## InAlAsSb (P3m1)
DFT-r2SCAN results
V/N: 28.8 Å³ per atom

## In₆N₃PAs₂ (P31m)
SevenNet-l3i5 (machine-learned potential) results
V/N: 21.4 Å³ per atom

## Ga₉Cd₂ZnLa₃ (F222)
BEEF-vdW results
V/N: 21.8 Å³ per atom

## ScIrRuAs2 (F222)
SevenNet-0 (machine-learned potential) results
V/N: 17.1 Å³ per atom